{"compound": "BaCaAl4Se4Te4", "space_group": "C222", "system": "+0.75% [010] uniaxial strain", "method": "DFT-PBEsol", "effective mass of electrons [m_0]": 0.39}
{"compound": "NbCo2Ge", "space_group": "Fm-3m", "method": "DFT-PBEsol", "minimum optical phonon frequency ω_min at the Γ point (imaginary modes negative) [cm⁻¹]": 83.74, "optical reflectance for 589 nm light [%]": 56.22, "RI at 589 nm": 4.931, "extinction coefficient at 589 nm": 3.143, "RI at 193 nm": 1.597, "extinction coefficient at 193 nm": 2.402}
{"compound": "Cs2NaCrI6", "space_group": "P-3m1", "method": "DFT-HSE06", "net magnetization [μ_B/atom]": 0.30}
{"compound": "Zr3Ga4", "space_group": "Immm", "system": "-0.5% equibiaxial strain in (001)", "method": "DFT-r2SCAN", "unit cell dimension a [angstrom]": 3.803, "unit cell dimension b [angstrom]": 3.890, "c [angstrom]": 17.50, "ρ [g/cc]": 7.089, "mean nearest-neighbor separation [angstrom]": 2.585, "minimum distance from Zr to its nearest neighbors [angstrom]": 2.800}
{"compound": "Sr2Cu3O5", "space_group": "Immm", "system": "-2.25% biaxial strain in the (001) plane", "method": "PET-MAD-S 1.6 (machine-learned potential)", "E_strain [meV per atom]": 9.137, "average in-plane stress (tensile positive) [GPa]": -5.487}
{"compound": "PdAu6In2", "space_group": "C2/m", "method": "BLYP", "N(E) within ~0.2 eV of EF [states/eV per atom]": 0.275}
{"compound": "Zr2FeIr2CoGa2", "space_group": "P-4m2", "method": "DFT-r2SCAN", "remark": "doubtful; without LO-TO splitting", "top zone-centre optical mode [cm⁻¹]": 289}
{"compound": "Co3RuAg6Cu6", "space_group": "Pm", "method": "DFT-PBEsol", "N(E) within ~0.4 eV of EF [states/eV per atom]": 0.699, "spin polarization near the Fermi level [%]": -45.80, "max. atomic spin moment ms [μB]": 1.751}